Calculated properties

1. AlB2-type B2Mg (space group P6/mmm, hexagonal): DFT-r2SCAN density of states within about 0.2 eV of the Fermi level 0.218 states/eV per atom, mean Fermi velocity 8.784 10⁵ m/s
2. hexagonal MoP, under an applied pressure of 6 GPa: DFT-PBEsol density of states within about 0.2 eV of the Fermi level 0.366 states/eV per atom, mean Fermi velocity 6.531 10⁵ m/s, shear modulus (Hill average) 155.3 GPa, Young's modulus (Hill average) 389.6 GPa, elastic constant C11 398.7 GPa, elastic constant C12 152.9 GPa